Calculated properties

The recoil ejection of S from the surface of monoclinic HfO₂(1̄11), initially bare, with O replaced by S at 0.8 per nm² (outermost S atom with 3 S-Hf bonds to the surface, recoil along the outward surface normal, 1.31 nm² cell, 0 K) was studied in HSE06 on r²SCAN geometries (remark: not checked against measurements), where its vertical dissociation energy for removing a neutral sulfur atom at fixed geometry equals 7.71 eV. A surface Cu atom (bonded to 9 Cu, and to Cl of the adsorbate; level with the adsorbate-free surface's top heavy atom; one of 3 alike) beside the adsorbed product of the step TaCl5 → TaCl4* + Cl* on clean Cu(111) surface (adsorbed at a surface density of 1.14 × 10¹⁴ per cm²) was studied in r²SCAN on r²SCAN+rVV10 geometries (remark: the product may have lower forms), where its atoms-in-molecules (AIM) charge on Cu in the ground state equals 0.14 e, its net Bader charge of the core-ionized copper atom, core-hole charge included equals 0.64 e and its spread of initial-state Cu 2p3/2 binding-energy shifts over like sites (maximum minus minimum) equals 0.14 eV. A Zn atom (with a share of the trapped electrons; neighbours O at 1.90, 2.08 and 2.35 Å; nearest metal Ga at 2.42 Å; 2.07 Å from the defect) at an O vacancy holding one H (charge -1; as H on metal; the missing O was bonded to 1 In, 1 Ga and 2 Zn; nearest metals Ga at 2.0 Å, Zn at 2.1 Å, Zn at 2.1 Å, In at 2.5 Å and Ga at 3.3 Å) in amorphous In-Ga-Zn oxide (In:Ga:Zn = 3:1:2) was studied in r²SCAN (remark: not checked against measurements; a learned potential made the glass; it may ionize in a larger cell; metals trap two of the electrons, and in HSE06 such forms are almost never as stable as charge +1; without the cell's charged background, about 0.2 eV higher per unit of positive charge; with the core hole its sign may differ), where its initial-state Zn 1s core-level binding energy shift relative to the Zn average in the defect-free film equals 0.72 eV and its initial-state ΔBE(Zn 1s) vs. the same atom without the defect equals 0.56 eV. Within r²SCAN, an O vacancy with 2 H atoms added near the interface between amorphous SiO₂ and β-Ga₂O₃(2̄01) (site 1.0 Å deep in the β-Ga₂O₃ layer from interface 1) (remark: one site in one model; the passivant doesn't stay bonded at the defect; a nearby site is lower; a lower state of another sort isn't counted; includes a wider rearrangement of the stack; its depth differs with its charge; not checked against measurements) is found to have a binding energy (positive if bound) relative to 2 free H atoms (Fermi level at the VBM of β-Ga2O3) of 9.24 eV. Within HSE06 ΔSCF on r²SCAN geometries, the complex formed by Zr replacing Sc and Zr replacing Sc (Zr_Sc–Zr_Sc) in cubic scandium(III) oxide (Ia3̄) (charge -2, on the Sc site with 6 O at 2.08 to 2.16 Å, atom: O with 2 Sc at 2.01 to 2.15 Å and 2 Zr at 2.04 to 2.14 Å, 2.0 Å from the defect) (remark: such values missed their lab check) is found to have a ΔEB(O 1s) relative to the perfect crystal of -0.22 eV. Al on Si's site next to Al on Si's site in Si2N2O (Cmc21) (charge 0, spin 1, about C1 symmetry, nucleus: Si with 1 O at 1.61 Å and 3 N at 1.67 to 1.77 Å, 3.38 Å from the atom with the most spin) was studied in DD-PBE0 on HSE06 geometries (remark: the isotropic part lacks core polarization), where its ²⁹Si isotropic hyperfine coupling constant equals 14.3 MHz and its anisotropic part b of the silicon-29 hyperfine interaction (where A∥ = a + 2b) equals 0.31 MHz. Within HSE06 on r²SCAN+rVV10 geometries, wurtzite ZnO with 16.7% Ca on the cation sublattice (stress-free, single Zn₄₀Ca₈O₄₈ special quasirandom structure, lowest-barrier path found without constraints for polarization reversal in 48 formula units) (remark: not checked against measurements) is found to have an energy barrier to polarisation reversal, ΔEb of 43.7 meV per formula unit. An O atom (bonded to 1 In and 2 Ga; 3.27 Å from the defect) at an O vacancy holding one H (charge -1; as H on metal; the missing O was bonded to 1 In and 2 Ga; nearest metals In at 1.8 Å, Ga at 2.0 Å, Ga at 2.2 Å, Ga at 3.3 Å and Ga at 3.5 Å) in amorphous InGaO_x (In/Ga = 1/5) was studied in LAK on r²SCAN geometries (remark: such values missed their lab check; a learned potential made the glass; metals trap two of the electrons, and in HSE06 such forms are almost never as stable as charge +1), where its ¹⁷O quadrupole coupling constant (C_Q) equals -2.56 MHz. Within r²SCAN+rVV10, Mg,Mo-codoped polar orthorhombic HfO₂ (Pca2₁) with 6.25% Mg and 6.25% Mo on the cation sites (zero external stress, one Hf₂₈Mg₂Mo₂O₆₄ SQS supercell, one domain, index 1 for the long axis and 3 for the polar axis, pointing along P relative to fluorite) (remark: not checked against measurements) is found to have a piezoelectric stress constant e33 of -1.53 C/m², a piezoelectric stress constant e31 of -2.27 C/m², a piezoelectric stress constant e32 of -1.60 C/m², a piezoelectric stress constant e15 of -0.34 C/m² and a piezoelectric stress constant e24 of 0.68 C/m². Within HSE06-D3(BJ)//r²SCAN+rVV10, the reaction OH* + NH3 → NH2* + H2O (surface group's replacement) on (101) face of α-cristobalite (SiO₂) bearing 4.9 single silanols (≡Si–OH) per square nanometre (computational cell spanning 1.63 nm^2) (remark: not checked against measurements) is found to have an adsorption energy prior to reaction (negative values indicate binding) of -0.71 eV, a reaction energy with reactants and products at infinite separation of 0.39 eV, a net energy change from isolated reactants to isolated products at the most favorable site examined of 0.34 eV, a relative energy of the adsorbed product state before desorption (separated reactants = 0) of -0.33 eV and an energy cost of releasing the product molecule from the surface into the gas phase of 0.72 eV. Within r²SCAN ΔSCF on r²SCAN+rVV10 geometries, a C atom (in a molecule with no bond to the surface; bonded to O and 3 C; one of 4 alike) of intact adsorbed Hf(OtBu)4 on hydroxylated α-Al₂O₃(0001) surface with 15.3 bridging OH groups per nm² (adsorbed at a surface density of 0.73 × 10¹⁴ per cm²) (remark: not checked against measurements) is found to have a core-level C 1s binding-energy shift (relative to C bonded to O and 3 C in gaseous Hf(OtBu)4) of -0.64 eV, an initial-state part of the C 1s shift (relative to C bonded to O and 3 C in gaseous Hf(OtBu)4) of 0.06 eV and a final-state (screening) part of the C 1s shift (relative to C bonded to O and 3 C in gaseous Hf(OtBu)4) of -0.70 eV. Re replacing Ti (Re_Ti) in titanium monosilicide (Pnma) was studied in optB86b-vdW on r²SCAN geometries (remark: not checked against measurements), where its solution energy of Re relative to bulk Re and bulk Ti equals 1.81 eV.